RuCu2Al6 (I4/mmm, tetragonal); LDA; density of electronic states g(E) within roughly 0.2 eV on either side of the Fermi level: 0.418 states/eV per atom
ordered W0.5Mo0.5 (Cmme, orthorhombic), (001)-plane biaxial strain: +1.6%; PBEsol; unit-cell edge length a: 3.190 angstrom; b lattice parameter: 4.516 angstrom; lattice constant c: 8.764 angstrom; crystal density: 14.72 g/cm^3; average nearest-neighbour interatomic distance: 2.705 angstrom; smallest first-neighbour distance of tungsten: 2.710 angstrom